We ran r²SCAN on an antimony dopant on an aluminum site (SbAl) in scandium trialuminide (Al3Sc) (No. 221) (remark: not checked against measurements) and found that its ΔE_f relative to the most stable Sb site (Al-rich limit set by E_f = 0 for a native defect) is 0.00 eV, its ΔE_f relative to the most stable Sb site (Sc-rich limit set by E_f = 0 for a native defect) is 0.00 eV and its formation energy above that of the most favorable Sb site, for chemical potentials at the middle of their allowed range is 0.00 eV.
We ran RPBE on the antimony interstitial (Sb_{i}) in cobalt disilicide (CoSi2) (No. 225) (remark: not checked against measurements; may not be converged with the cell's size) and found that its ΔE_f relative to the most stable Sb site (Co-rich limit set by E_f = 0 for a native defect) is 4.79 eV, its ΔE_f relative to the most stable Sb site (Si-rich limit set by E_f = 0 for a native defect) is 4.34 eV and its formation energy above that of the most favorable Sb site, for chemical potentials at the middle of their allowed range is 4.57 eV.
We ran RPBE on an antimony dopant on a molybdenum site (SbMo) in molybdenum disilicide (MoSi2) (No. 139) (remark: not checked against measurements; may not be converged with the cell's size) and found that its ΔE_f relative to the most stable Sb site (Mo-rich limit set by E_f = 0 for a native defect) is 7.95 eV, its ΔE_f relative to the most stable Sb site (Si-rich limit set by E_f = 0 for a native defect) is 0.00 eV and its formation energy above that of the most favorable Sb site, for chemical potentials at the middle of their allowed range is 3.94 eV.
We ran GGA-PBEsol on Sb on Ti's site in TiSi2 (Fddd) (with a the shortest axis and c the longest) (remark: not checked against measurements) and found that its ΔE_f relative to the most stable Sb site (Ti-rich limit set by E_f = 0 for a native defect) is 5.12 eV, its ΔE_f relative to the most stable Sb site (Si-rich limit set by E_f = 0 for a native defect) is 0.00 eV and its formation energy above that of the most favorable Sb site, for chemical potentials at the middle of their allowed range is 2.47 eV.